Calculated properties

When an In substitutional on Cd in barium cadmium tantalum oxide Ba₃CdTa₂O₉ (space group P3̄m1, No. 164) is calculated with HSE (remark: further charges may be stable), the (+/−) defect level above the top of the valence band is 4.93 eV and the (+/−) defect level below the bottom of the conduction band is 0.16 eV.
When a Si substitutional on Hf paired with a Mg substitutional on Hf in hafnium zirconium oxide HfZrO₄ (space group Pc, No. 7) (modeled as an ordered alloy) is calculated with HSE (remark: the host may rearrange around Mg_Hf–Si_Hf(0)), the (0/2−) defect level above the top of the valence band is 1.62 eV and the (0/2−) defect level below the bottom of the conduction band is 3.96 eV.
When a P substitutional on C in orthorhombic MgB₁₂C₂ is calculated with DD-RSH-CAM, the (+/0) defect level above the top of the valence band is 3.02 eV and the (+/0) defect level below the bottom of the conduction band is 0.05 eV.
We ran DD-RSH-CAM on an O vacancy in BaHf(BO₃)₂ (space group R3̄c, No. 167) (remark: further charges may be stable) and found that its (2+/0) defect level above the top of the valence band is 5.25 eV, its (2+/0) defect level below the bottom of the conduction band is 3.43 eV, its (0/−) defect level above the top of the valence band is 7.00 eV, its (0/−) defect level below the bottom of the conduction band is 1.68 eV, its (−/2−) defect level above the top of the valence band is 7.50 eV and its (−/2−) defect level below the bottom of the conduction band is 1.18 eV.
When Tm on Cu's site in Cu3Ga3Te4Se2 (space group C2) (site 4c at 0.04 0 0.29) is calculated with HSE (remark: 4f levels left out), the (2+/0) defect level above the top of the valence band is 0.75 eV and the (2+/0) defect level below the bottom of the conduction band is 0.56 eV.
When a Ga antisite on the Zn site in ZnGa₃ON₃ (space group P1, No. 1) (Wyckoff position 1a (0.49, 0.5, 0.5)) is calculated with HSE, the (+/0) defect level above the top of the valence band is 2.58 eV and the (+/0) defect level below the bottom of the conduction band is 0.03 eV.
When a Zn substitutional on Al paired with a Ti substitutional on Al in wurtzite AlN (space group P6₃mc, No. 186) is calculated with HSE, the (+/0) defect level above the top of the valence band is 0.40 eV, the (+/0) defect level below the bottom of the conduction band is 5.20 eV, the (0/−) defect level above the top of the valence band is 4.11 eV and the (0/−) defect level below the bottom of the conduction band is 1.49 eV.
We ran PBE0 on an interstitial H atom paired with an O vacancy in cubic Y₂O₃ (space group Ia3̄, No. 206) (remark: the atom fills the vacancy) and found that its (3+/+) defect level above the top of the valence band is 2.33 eV and its (+/−) defect level above the top of the valence band is 5.26 eV.
We ran DD-RSH-CAM on O vacancy in Ba2CaPd3O6 (space group Fmmm) (site 32p at 0.19 0.12 0.4) and found that its (+/0) defect level above the top of the valence band is 1.22 eV, its (+/0) defect level below the bottom of the conduction band is 2.87 eV, its (0/−) defect level above the top of the valence band is 2.60 eV, its (0/−) defect level below the bottom of the conduction band is 1.50 eV, its (−/2−) defect level above the top of the valence band is 3.71 eV and its (−/2−) defect level below the bottom of the conduction band is 0.39 eV.
We ran r2SCAN+rVV10 with HSE06 band edges on a S vacancy in yttrium gallium sulfide YGaS₃ (space group Ama2, No. 40) (on the 4b lattice site at 0.25, 0.07, 0.71) and found that its (2+/0) defect level above the top of the valence band is 1.74 eV, its (2+/0) defect level below the bottom of the conduction band is 1.10 eV, its (0/−) defect level above the top of the valence band is 2.21 eV, its (0/−) defect level below the bottom of the conduction band is 0.63 eV, its (−/2−) defect level above the top of the valence band is 2.36 eV and its (−/2−) defect level below the bottom of the conduction band is 0.48 eV.
We ran HSE on a N self-interstitial in barium hafnium nitride BaHfN₂ (space group P4/nmm, No. 129) (remark: further charges may be stable) and found that its (+/0) defect level above the top of the valence band is 1.13 eV, its (+/0) defect level below the bottom of the conduction band is 1.16 eV, its (0/−) defect level above the top of the valence band is 1.35 eV and its (0/−) defect level below the bottom of the conduction band is 0.94 eV.
We ran DD-RSH-CAM on a Li substitutional on Sr in strontium indium selenide SrIn₂Se₄ (space group Fddd, No. 70) (16f lattice site located at 0.12, 0.37, 0.12) (remark: further charges may be stable) and found that its (0/−) defect level above the top of the valence band is 0.55 eV and its (0/−) defect level below the bottom of the conduction band is 2.47 eV.
When an Al antisite on the Si site in dehydroxylated pyrophyllite (Al₂Si₄O₁₁) (space group P1̄, No. 2) (atomic position 2i: 0.41, 0.14, 0.3) is calculated with HSE (remark: further charges may be stable), the (0/−) defect level above the top of the valence band is 0.91 eV and the (0/−) defect level below the bottom of the conduction band is 5.20 eV.
We ran r²SCAN on Te on Si's site in diamond cubic Si (space group Fd-3m) and found that its (2+/+) defect level above the top of the valence band is 0.40 eV and its (+/0) defect level above the top of the valence band is 0.68 eV. Experimentally, Si (Fd-3m) has a defect level above the valence band of 0.73 eV (for Te, double donor, Te+/Te2+ (A-center), optical threshold, approximate, photo-ESR) and a defect level below the conduction band of 202 meV (for Te, donor, thermal ionisation energy).
We ran HSE on a Lu vacancy in fergusonite LuNbO₄ (space group C2/c, No. 15) and found that its (2+/+) defect level above the top of the valence band is 1.18 eV, its (2+/+) defect level below the bottom of the conduction band is 4.05 eV, its (+/0) defect level above the top of the valence band is 1.18 eV, its (+/0) defect level below the bottom of the conduction band is 4.05 eV, its (0/−) defect level above the top of the valence band is 1.38 eV and its (0/−) defect level below the bottom of the conduction band is 3.85 eV.
When a F substitutional on O in double perovskite La₂MgTiO₆ (4e Wyckoff site, (x, y, z) = (0.33, 0.22, 0.04)) is calculated with r2SCAN with HSE06 band edges (remark: further charges may be stable), the (+/0) defect level above the top of the valence band is 4.10 eV and the (+/0) defect level below the bottom of the conduction band is 0.84 eV.